Calculated properties

As measured, PbC2O4 (P-1) has a formation enthalpy of -851.4 kJ/mol (298 K). rev-vdW-DF2 gives PbC2O4 [C2/c] (remark: doubtful: it includes the strain energy of another functional's geometry) a ΔE_f of -1.33 eV per atom.
PET-OMat-S (machine-learned potential) predicts that epsilon-iron (+1.5% (11-20) biaxial strain, out-of-plane dimension fixed) has a frequency of the lowest Γ-point optical mode (negative values denote imaginary frequencies) of 211.2 cm-1.